Computed values

formula & case & functional & remark & smallest bond length d(N–Ti) [Å] & d_max(N–Ti) [Å] \\
\hline
TiN(111) with a complete O monolayer at the would-be N positions and 1/3 ML of H bound to O & surface N atom (bonded to 6 Ti; 2.3 Å below the surface's top heavy atom; one of 12 alike) & r2SCAN+rVV10 & an idealized termination & 2.03 & 2.13 \\